Relaxed structures from a DFT study of the reaction Sn-O-H* + SiH(NMe2)3 → Sn-O-SiH(NMe2)2* + HNMe2 (next cycle's ligand exchange; following O-H* + SnCl4 → O-SnCl3* + HCl and then O-SnCl3* + H2O → O-SnCl2(OH)* + HCl and then O-SnCl2(OH)* + H2O → O-SnCl(OH)2* + HCl and then O-SnCl(OH)2* + H2O → O-Sn(OH)3* + HCl; the grafted Sn is bonded to one O and one OH of the surface) on α-cristobalite SiO2(101) with 4.9 single silanols per nm²

They can include metastable forms, forms that only their symmetry keeps from distorting, and reference structures, such as a clean host or a free molecule. Many lattices were held, and may come from another functional. Learned potentials proposed many of the starting structures, and made any amorphous part.

A slab (4 C, 30 H, 2 N, 67 O, 33 Si and 1 Sn atoms), relaxed in r2SCAN+rVV10 with the first 40 atoms held:
137
Lattice="12.8567 0 0 -2.0524 12.6918 0 0 0 27.5" pbc="T T F"
H 7.08 2.814 6
H 3.353 5.987 6
H -0.375 9.16 6
H 8.755 12.333 6
H 1.73 0.184 6.474
H 10.859 3.357 6.474
H 7.132 6.53 6.474
H 3.405 9.703 6.474
O 5.86 1.102 7.332
O 2.133 4.275 7.332
O 11.262 7.448 7.332
O 7.535 10.621 7.332
Si 6.589 2.542 7.355
Si 2.862 5.715 7.355
Si -0.866 8.888 7.355
Si 8.264 12.061 7.355
Si 2.254 0.294 7.843
O 9.266 0.518 7.774
Si 11.383 3.467 7.843
O 5.539 3.691 7.774
Si 7.656 6.64 7.843
O 1.812 6.864 7.774
Si 3.929 9.813 7.843
O 10.942 10.037 7.774
O 0 2.816 7.898
O 9.129 5.989 7.898
O 5.402 9.162 7.898
O 1.675 12.335 7.898
Si 5.232 0.017 8.345
O 2.383 1.84 8.29
Si 1.505 3.19 8.345
O 11.512 5.013 8.29
Si 10.634 6.363 8.345
O 7.785 8.186 8.29
Si 6.907 9.536 8.345
O 4.058 11.358 8.29
O 7.806 2.577 8.414
O 4.078 5.75 8.414
O 0.351 8.923 8.414
O 9.48 12.096 8.414
Si 9.105 1.717 8.857
O 10.408 2.673 8.867
Si 5.376 4.893 8.85
O 6.682 5.845 8.867
Si 1.65 8.066 8.851
O 2.955 9.019 8.867
Si 10.779 11.238 8.851
O -0.773 12.192 8.866
O 5.251 0.676 9.821
O 1.544 3.826 9.825
O 10.644 6.98 9.84
O 6.95 10.183 9.82
O 5.159 4.317 10.342
O 1.443 7.492 10.346
O 10.569 10.659 10.342
O 8.921 1.131 10.358
O 0.112 2.124 11.216
O 5.6 8.426 11.219
O 1.834 11.625 11.192
Si 4.605 0.38 11.267
Si 0.891 3.544 11.267
O 9.285 5.296 11.33
Si 10.04 6.731 11.316
Si 6.337 9.862 11.27
O -0.136 4.738 11.622
O 5.256 11.019 11.631
O 3.574 1.545 11.684
O 9.016 7.922 11.689
Si 9.428 1.304 11.89
Si 5.686 4.481 11.863
Si 1.983 7.664 11.862
Si -1.735 10.841 11.854
O 7.158 3.841 12.013
O 3.461 7.035 12.011
O -0.262 10.202 11.99
O 10.907 0.701 12.105
O -1.606 12.403 12.249
O 9.517 2.856 12.315
O 5.808 6.028 12.309
Si 4.995 7.427 12.35
O 2.104 9.219 12.286
Si 1.266 10.604 12.328
O 5.807 0.396 12.366
Si 12.457 1.081 12.355
O 2.05 3.555 12.394
Si 8.674 4.236 12.397
O 11.236 6.758 12.407
O 7.503 9.936 12.379
Si 5.052 12.198 12.701
O 8.392 0.466 12.835
Si 3.368 2.711 12.801
O 4.67 3.674 12.827
Si -0.315 5.873 12.766
O 0.973 6.852 12.833
Si 8.825 9.092 12.805
O 10.112 10.065 12.845
O 1.412 11.338 13.747
O -0.189 1.777 13.817
O 5.203 8.193 13.759
O 8.7 4.852 13.897
H 0.699 1.698 14.193
O -0.59 5.169 14.207
H 9.544 5.163 14.244
O 4.658 11.486 14.159
O 3.046 2.117 14.268
H -0.398 4.225 14.27
O 8.621 8.493 14.294
H 4.906 10.547 14.262
H 7.746 8.122 14.459
H 4.704 7.845 14.574
H 3.764 1.647 14.748
H 4.22 5.431 14.685
H 2.568 6.052 14.9
H 0.679 9.192 14.884
H 5.882 0.928 15.164
H -0.36 7.811 15.217
Sn 2.532 11.454 15.34
C 3.518 5.866 15.405
O 5.021 0.689 15.525
O 3.34 9.691 15.585
C 0.296 8.556 15.683
N 4.058 7.117 15.943
H 6.061 6.458 15.981
H 3.354 5.119 16.195
N 1.381 7.891 16.379
H -0.31 9.178 16.355
Si 2.996 8.389 16.514
H 0.403 6.06 16.746
C 5.318 6.9 16.656
O 1.319 11.403 16.881
H 5.714 7.848 17.028
C 0.918 6.86 17.293
H 1.185 12.282 17.253
H 5.194 6.221 17.51
H 1.76 6.413 17.832
H 3.415 8.665 17.913
H 0.225 7.268 18.043

A slab (4 C, 30 H, 2 N, 67 O, 33 Si and 1 Sn atoms), relaxed in r2SCAN+rVV10 with the first 40 atoms held:
137
Lattice="12.8567 0 0 -2.0524 12.6918 0 0 0 27.5" pbc="T T F"
H 7.08 2.814 6
H 3.353 5.987 6
H -0.375 9.16 6
H 8.755 12.333 6
H 1.73 0.184 6.474
H 10.859 3.357 6.474
H 7.132 6.53 6.474
H 3.405 9.703 6.474
O 5.86 1.102 7.332
O 2.133 4.275 7.332
O 11.262 7.448 7.332
O 7.535 10.621 7.332
Si 6.589 2.542 7.355
Si 2.862 5.715 7.355
Si -0.866 8.888 7.355
Si 8.264 12.061 7.355
Si 2.254 0.294 7.843
O 9.266 0.518 7.774
Si 11.383 3.467 7.843
O 5.539 3.691 7.774
Si 7.656 6.64 7.843
O 1.812 6.864 7.774
Si 3.929 9.813 7.843
O 10.942 10.037 7.774
O 0 2.816 7.898
O 9.129 5.989 7.898
O 5.402 9.162 7.898
O 1.675 12.335 7.898
Si 5.232 0.017 8.345
O 2.383 1.84 8.29
Si 1.505 3.19 8.345
O 11.512 5.013 8.29
Si 10.634 6.363 8.345
O 7.785 8.186 8.29
Si 6.907 9.536 8.345
O 4.058 11.358 8.29
O 7.806 2.577 8.414
O 4.078 5.75 8.414
O 0.351 8.923 8.414
O 9.48 12.096 8.414
Si 1.645 8.065 8.845
Si 9.106 1.718 8.857
O 10.409 2.673 8.868
Si 5.377 4.895 8.856
O 6.684 5.845 8.865
O 2.954 9.015 8.869
Si 10.781 11.238 8.853
O -0.773 12.195 8.865
O 5.233 0.655 9.83
O 1.547 3.829 9.823
O 10.658 6.992 9.83
O 6.959 10.165 9.83
O 1.388 7.474 10.323
O 10.595 10.66 10.348
O 8.92 1.147 10.363
O 5.18 4.352 10.366
O 0.123 2.106 11.2
O 5.554 8.434 11.205
Si 4.601 0.38 11.288
Si 0.882 3.536 11.256
O 9.266 5.287 11.26
Si 10.024 6.722 11.285
Si 6.328 9.85 11.278
O 1.822 11.626 11.269
O -0.172 4.71 11.601
O 8.994 7.907 11.65
O 5.277 11.038 11.626
O 3.584 1.563 11.694
Si 1.943 7.623 11.831
Si 9.422 1.324 11.896
Si 5.667 4.535 11.901
O 3.417 6.98 11.926
Si -1.742 10.841 11.874
O 10.903 0.73 12.116
O 7.143 3.913 12.099
O -0.272 10.209 12.065
O 9.496 2.877 12.328
Si 4.911 7.458 12.337
O 2.078 9.172 12.271
O -1.622 12.404 12.273
O 5.818 0.411 12.368
Si 12.457 1.089 12.358
O 2.031 3.563 12.391
Si 8.684 4.274 12.389
O 5.769 6.079 12.37
O 11.204 6.738 12.393
O 7.477 9.88 12.411
Si 1.271 10.573 12.387
Si -0.355 5.842 12.745
Si 5.06 12.207 12.703
O 8.395 0.483 12.841
Si 3.356 2.731 12.805
O 4.643 3.713 12.845
O 0.944 6.807 12.812
Si 8.82 9.048 12.797
O 10.069 10.071 12.831
O 4.967 8.29 13.713
O -0.18 1.808 13.808
O 1.477 11.223 13.836
O 8.831 4.968 13.856
H 0.713 1.736 14.177
H 9.731 5.047 14.203
O -0.668 5.13 14.177
O 4.665 11.509 14.158
O 3.023 2.131 14.268
H -0.404 4.205 14.266
H 8.336 7.491 14.309
O 8.705 8.38 14.265
H 4.942 10.584 14.304
H 4.482 7.94 14.542
H 3.75 1.669 14.749
H 1.18 8.445 14.756
H 3.774 5.484 14.868
H 5.863 1.005 15.048
H 2.227 6.276 15.219
Sn 2.589 11.511 15.415
O 5.037 0.762 15.481
C 3.214 6.049 15.624
H -0.076 7.549 15.616
H 5.844 6.407 15.732
C 0.578 8.431 15.668
H -0.056 9.329 15.671
N 3.938 7.282 15.948
O 3.587 9.909 15.919
H 3.088 5.4 16.502
C 5.28 6.988 16.471
H 5.827 7.916 16.654
N 1.427 8.384 16.846
Si 3.105 8.593 16.781
O 1.288 11.557 16.886
H 1.046 12.463 17.104
H 5.24 6.412 17.405
C 0.675 8.437 18.087
H 0.075 9.355 18.138
H 0.001 7.574 18.167
H 3.614 8.679 18.167
H 1.35 8.422 18.945

A slab (4 C, 30 H, 2 N, 67 O, 33 Si and 1 Sn atoms), relaxed in r2SCAN+rVV10 with the first 40 atoms held:
137
Lattice="12.8567 0 0 -2.0524 12.6918 0 0 0 27.5" pbc="T T F"
H 7.08 2.814 6
H 3.353 5.987 6
H -0.375 9.16 6
H 8.755 12.333 6
H 1.73 0.184 6.474
H 10.859 3.357 6.474
H 7.132 6.53 6.474
H 3.405 9.703 6.474
O 5.86 1.102 7.332
O 2.133 4.275 7.332
O 11.262 7.448 7.332
O 7.535 10.621 7.332
Si 6.589 2.542 7.355
Si 2.862 5.715 7.355
Si -0.866 8.888 7.355
Si 8.264 12.061 7.355
Si 2.254 0.294 7.843
O 9.266 0.518 7.774
Si 11.383 3.467 7.843
O 5.539 3.691 7.774
Si 7.656 6.64 7.843
O 1.812 6.864 7.774
Si 3.929 9.813 7.843
O 10.942 10.037 7.774
O 0 2.816 7.898
O 9.129 5.989 7.898
O 5.402 9.162 7.898
O 1.675 12.335 7.898
Si 5.232 0.017 8.345
O 2.383 1.84 8.29
Si 1.505 3.19 8.345
O 11.512 5.013 8.29
Si 10.634 6.363 8.345
O 7.785 8.186 8.29
Si 6.907 9.536 8.345
O 4.058 11.358 8.29
O 7.806 2.577 8.414
O 4.078 5.75 8.414
O 0.351 8.923 8.414
O 9.48 12.096 8.414
Si 1.65 8.064 8.85
Si 9.108 1.719 8.853
O 10.408 2.676 8.867
Si 5.377 4.892 8.855
O 6.681 5.848 8.866
O 2.954 9.02 8.868
Si 10.782 11.238 8.851
O -0.774 12.196 8.866
O 5.237 0.67 9.824
O 1.531 3.849 9.813
O 10.636 7.007 9.827
O 6.931 10.173 9.827
O 1.441 7.467 10.335
O 10.598 10.655 10.345
O 8.939 1.131 10.354
O 5.185 4.316 10.353
O 0.082 2.188 11.232
Si 4.567 0.434 11.272
Si 0.862 3.609 11.254
O 9.201 5.365 11.278
Si 9.986 6.786 11.286
O 5.49 8.5 11.256
Si 6.283 9.908 11.275
O 1.766 11.695 11.255
O 3.565 1.639 11.641
O -0.162 4.813 11.584
O 8.979 7.999 11.642
O 5.249 11.116 11.612
Si 9.434 1.36 11.881
Si 5.669 4.525 11.886
Si 1.945 7.68 11.858
Si -1.743 10.877 11.867
O 7.137 3.893 12.12
O 3.411 7.038 12.073
O -0.282 10.239 12.094
O 10.902 0.758 12.162
O 2.098 9.245 12.213
O -1.617 12.45 12.215
O 9.518 2.924 12.252
O 5.803 6.088 12.265
O 5.772 0.467 12.369
Si 12.46 1.131 12.372
O 2.024 3.646 12.373
Si 8.675 4.3 12.385
O 11.164 6.798 12.395
Si 4.944 7.451 12.379
O 7.438 9.963 12.403
Si 1.266 10.626 12.382
Si -0.377 5.928 12.744
Si 5.032 12.297 12.681
O 8.378 0.554 12.829
Si 3.328 2.778 12.783
O 0.899 6.921 12.836
Si 8.788 9.138 12.789
O 10.054 10.138 12.838
O 4.626 3.749 12.85
O -0.138 1.796 13.838
O 5.211 8.092 13.838
O 1.518 11.26 13.826
O 8.836 4.926 13.874
H 0.788 1.79 14.136
O 4.682 11.568 14.148
O 2.932 2.137 14.209
O -0.704 5.201 14.164
H 9.73 5.156 14.16
H -0.371 4.304 14.287
O 8.627 8.508 14.271
H 5.17 10.745 14.309
H 7.823 7.999 14.423
H 4.506 8.54 14.371
H 6.574 2.067 14.597
H 3.57 1.552 14.687
H 8.201 2.248 15.301
H 7.09 3.624 15.257
C 7.145 2.54 15.398
O 3.583 9.458 15.379
Sn 2.685 11.267 15.423
O 4.66 0.619 15.54
H 3.024 8.869 15.901
H 5.847 12.402 16.156
H 0.44 10.728 16.318
N 6.598 2.174 16.696
O 1.301 10.756 16.751
Si 5.452 0.962 16.917
H 5.758 10.769 16.859
C 5.505 11.822 17.012
N 4.046 11.963 17.193
H 7.148 3.955 17.67
C 7.217 2.868 17.809
H 8.281 2.611 17.907
H 6.03 12.179 17.905
H 4.639 1.256 18.115
H 3.889 10.233 18.388
C 3.645 11.297 18.451
H 2.573 11.395 18.605
H 6.717 2.613 18.748
H 4.188 11.731 19.299

A slab (4 C, 30 H, 2 N, 67 O, 33 Si and 1 Sn atoms), relaxed in r2SCAN+rVV10 with the first 40 atoms held:
137
Lattice="12.8567 0 0 -2.0524 12.6918 0 0 0 27.5" pbc="T T F"
H 7.08 2.814 6
H 3.353 5.987 6
H -0.375 9.16 6
H 8.755 12.333 6
H 1.73 0.184 6.474
H 10.859 3.357 6.474
H 7.132 6.53 6.474
H 3.405 9.703 6.474
O 5.86 1.102 7.332
O 2.133 4.275 7.332
O 11.262 7.448 7.332
O 7.535 10.621 7.332
Si 6.589 2.542 7.355
Si 2.862 5.715 7.355
Si -0.866 8.888 7.355
Si 8.264 12.061 7.355
Si 2.254 0.294 7.843
O 9.266 0.518 7.774
Si 11.383 3.467 7.843
O 5.539 3.691 7.774
Si 7.656 6.64 7.843
O 1.812 6.864 7.774
Si 3.929 9.813 7.843
O 10.942 10.037 7.774
O 0 2.816 7.898
O 9.129 5.989 7.898
O 5.402 9.162 7.898
O 1.675 12.335 7.898
Si 5.232 0.017 8.345
O 2.383 1.84 8.29
Si 1.505 3.19 8.345
O 11.512 5.013 8.29
Si 10.634 6.363 8.345
O 7.785 8.186 8.29
Si 6.907 9.536 8.345
O 4.058 11.358 8.29
O 7.806 2.577 8.414
O 4.078 5.75 8.414
O 0.351 8.923 8.414
O 9.48 12.096 8.414
Si 1.646 8.064 8.847
Si 9.106 1.718 8.858
O 10.408 2.674 8.868
Si 5.378 4.896 8.859
O 6.685 5.845 8.865
O 2.954 9.015 8.868
Si 10.781 11.238 8.85
O -0.775 12.196 8.866
O 5.234 0.665 9.824
O 1.535 3.825 9.826
O 10.642 6.993 9.831
O 6.98 10.167 9.824
O 1.403 7.467 10.327
O 10.584 10.658 10.342
O 8.922 1.143 10.365
O 5.182 4.377 10.378
O 0.053 2.167 11.23
O 5.524 8.458 11.186
O 1.731 11.686 11.231
Si 4.563 0.409 11.27
Si 0.856 3.576 11.263
O 9.227 5.317 11.28
Si 9.992 6.748 11.285
Si 6.309 9.871 11.253
O 5.264 11.077 11.55
O -0.157 4.789 11.592
O 8.97 7.948 11.635
O 3.585 1.629 11.653
Si 1.915 7.678 11.845
Si 9.39 1.332 11.908
Si 5.642 4.577 11.922
Si 11.086 10.868 11.868
O 3.386 7.039 12.017
O -0.309 10.23 12.091
O 10.868 0.748 12.173
O 7.111 3.951 12.151
O 2.069 9.241 12.208
O -1.648 12.437 12.236
O 9.453 2.889 12.319
Si 4.897 7.504 12.347
O 5.767 0.389 12.362
Si 12.426 1.118 12.375
O 1.996 3.581 12.406
Si 8.66 4.295 12.411
O 5.752 6.129 12.375
O 11.166 6.775 12.398
O 7.43 9.899 12.416
Si 1.237 10.624 12.37
Si -0.377 5.905 12.748
Si 5.02 12.208 12.665
O 8.349 0.487 12.842
Si 3.337 2.759 12.799
O 0.895 6.905 12.84
Si 8.789 9.082 12.788
O 10.025 10.12 12.829
O 4.595 3.775 12.855
O 5.039 8.359 13.719
O -0.172 1.794 13.839
O 1.489 11.265 13.809
O 8.847 4.968 13.882
H 5.009 10.423 14.014
H 0.747 1.759 14.149
O 4.676 11.344 14.062
O 3.007 2.104 14.238
H 9.759 5.091 14.181
O -0.702 5.173 14.168
H -0.381 4.268 14.272
H 8.229 7.577 14.332
O 8.687 8.421 14.26
H 4.294 8.506 14.358
H 3.711 1.554 14.658
O 4.987 0.614 15.325
O 3.337 9.346 15.42
Sn 2.713 11.267 15.37
H 2.645 8.836 15.86
H 6.05 11.769 16.044
H 7.308 1.479 16.243
H 0.417 11.079 16.25
Si 5.977 0.932 16.572
O 1.259 11.1 16.719
H 5.555 10.278 16.872
C 5.569 11.369 16.935
N 4.184 11.875 17.058
H 3.368 1.037 17.498
N 5.269 1.897 17.761
H 6.154 11.666 17.812
H 3.351 2.749 17.965
C 3.863 1.79 18.115
H 7.035 2.945 18.197
H 5.543 3.87 18.438
C 3.655 11.505 18.389
C 6 2.877 18.54
H 3.731 10.421 18.516
H 2.607 11.784 18.474
H 3.742 1.5 19.169
H 4.237 11.996 19.177
H 6.007 2.618 19.608
